Q: What does HSE12s give for the neutral point defect P_Te (site 2 of 2) in rhombohedral La8P3NTe4 (space group R-3m, No. 166) (32-atom cell)?
A: The density of states N(E) averaged over approximately E_F ± 0.4 eV is 0.321 states/eV per atom.

Q: What does HSE06 give for Pd13Al9 (space group P-3m1)?
A: The density of states N(E) averaged over approximately E_F ± 0.4 eV is 0.231 states/eV per atom.